formula	symmetry	system	functional	remark	surface energy [J/m²]
Sc2Zr3N4	P-3m1	(10-14) surface	PBEsol	-	1.68
Dy$_2$Rh$_6$B(311) slab	Fm$\bar{3}$m	-	r²SCAN	-	2.28
IrSb(11$\bar{2}$0) slab	P6$_3$/mmc	-	PBEsol	-	1.27
Nb$_2$PdTe$_6$(10$\bar{1}$2) slab	P$\bar{3}$1m	-	r²SCAN+rVV10	perhaps lowered by a distortion	0.30